Simulation summary

At the DD-r²SCAN level, Al on Zn's site next to a vacancy of Ga in InGaZnO4 (space group P2/m) (with its cations ordered, net spin 1 μB at charge +1 and 0 μB at charge 0) (remark: one charge is never the lowest (negative U)) shows a mass-weighted atomic displacement between the relaxed +1 and 0 charge states of 3.58 amu^½ Å and a maximum atomic displacement between charge states +1 and 0 of 0.30 Å.